| formula | space group | system | theory | remark | result |
|---|---|---|---|---|---|
| SeSn$_2$Te$_3$Zn$_2$ | Cmmm | - | PET-OMAD-S (machine-learned potential) | - | bulk modulus 53 GPa |
| NbW4Mo5 | P4/mmm | - | r²SCAN | - | shear modulus (Hill average) 135.9 GPa; Young's modulus (Hill average) 351.2 GPa; elastic constant C11 517.0 GPa; elastic constant C12 162.2 GPa; elastic constant C13 167.0 GPa; elastic constant C33 507.6 GPa |
| Al$_3$GaTi$_2$ | R$\bar{3}$m | - | r2SCAN+SOC | - | energy of formation -0.41 eV/atom |
| Sn3GeSi8 | Cm | -2.25% uniaxial strain along [001] | PET-OMat-S (machine-learned potential) | - | volume 25.6 Å³/atom |
| dizirconium silicide (Zr$_2$Si) | I4/mcm | +2.4% uniaxial strain along [110] | vdW-DF-C09 | - | density of states within about 0.2 eV of the Fermi level 0.518 states/eV per atom |
| CuF$_6$LiNa | P$\bar{3}$1c | - | r²SCAN | doubtful: it includes the strain energy of another functional's geometry | energy relative to the P312 order -0.850 meV/atom |
| HgPbSeTe | P3m1 | - | PBEsol | - | energy of formation -0.14 eV/atom |
| Mg$_3$N$_4$SiSr | Cm | - | PET-OMat-S (machine-learned potential) | - | lowest optical phonon at the zone centre (negative if imaginary) 115.9 cm⁻¹ |
| Co$_2$Si$_2$W | I4/mmm | - | HSE06 | - | elastic constant C33 428.5 GPa; elastic constant C44 86.03 GPa; Poisson's ratio (Hill average) 0.315; longitudinal speed of sound in a polycrystal 6.338 km/s; transverse speed of sound in a polycrystal 3.291 km/s; elastic Debye temperature 479.6 K |
| Ga$_2$InRh$_8$Ti$_2$Zn$_3$ | I4/mmm | - | mBEEF | - | density of states within about 0.4 eV of the Fermi level 0.234 states/eV per atom |
| SnTe$_4$Zr | Imm2 | - | r2SCAN+rVV10 | - | energy of formation -0.61 eV/atom |
| xenon (Xe) | P6$_3$/mmc | at 1.5 GPa | PET-OMat-S+D3(BJ) (machine-learned potential) | - | elastic constant C44 3.13 GPa; Poisson's ratio (Hill average) 0.343 |